Computed values

Crystal & Space group & Case & Functional & Remark & Highest optical phonon frequency at Γ [cm^-1] \\
\hline
Si$_5$C$_3$ & No. 160 & +2% uniaxial deformation along [0001], cell otherwise fixed & MACE-MPA-0 (machine-learned potential) & without LO-TO splitting & 652 \\
TiSnPtS6 & R3 & at 8 GPa & rVV10 & without LO-TO splitting & 339 \\
ThK$_2$GeSeS$_3$ & No. 6 & using the K$_2$ThSnSeS$_3$ cell parameters & PBEsol & without LO-TO splitting & 273 \\
ZrHfS$_4$ & No. 10 & -3% [010] uniaxial strain & HSE06+D3 & without LO-TO splitting & 364 \\
ZrAl3-type Pd3In & I4/mmm & +1% biaxial strain in the (100) plane & r2SCAN & without LO-TO splitting & 196 \\
ZrTa$_2$Si$_3$C$_6$ & No. 156 & - & r2SCAN & without LO-TO splitting & 774 \\
Zn$_3$Ag$_2$Sc & No. 191 & - & PBEsol & without LO-TO splitting & 268 \\
Zn$_4$Hg$_2$S$_3$Te$_3$ & No. 156 & - & PBEsol & without LO-TO splitting & 318 \\